alpha-quartz SiO2 (P3221), interstitial Ir (Ir_i), spin-1 center in the +1 charge state, symmetry close to C2
functional: PBEsol on HSE06 geometries
spin population summed over all Ir atoms: 1.61 electrons
spin population summed over all O atoms: 0.38 electrons
spin population summed over all Si atoms: 0.01 electrons